Simulation summary

PBEsol + Landauer transport predicts that Ti at the Σ11 (113)[1$\bar{1}$0] symmetric tilt grain boundary in fcc Rh (substituting for Rh, 2.78 solute atoms per nm²) (remark: the same calculation in r2SCAN missed its lab check on pure metals' clean boundaries; may not be converged) has a ΔRA relative to the clean boundary of 0.116 fΩ m², a RA of 0.318 fΩ m², a mean electron reflection probability of 42.7 % and a specific Landauer conductance (per unit area) of 1.344 ×10¹⁵ S/m².